BaPbS2 in R-3m, (11-20) surface, 6.5 Å film
functional: DFT-PBEsol
electron affinity: 3.02 eV

NbVO5 in #8, (010)-oriented surface, 7.4 Å slab
functional: DFT-HSE06
electron affinity: 4.66 eV

LaAgO2 in R-3m, (11-20) surface, 5.7 Å film
functional: HSE06@PBE
electron affinity: 1.42 eV

SnTe in #166, two-dimensional (2D) nanosheet, 1-layer-thick film
functional: HSEsol
electron affinity: 3.89 eV
lab value: SnTe (cubic, Fm-3m): electron affinity = 4.5 eV (298 K)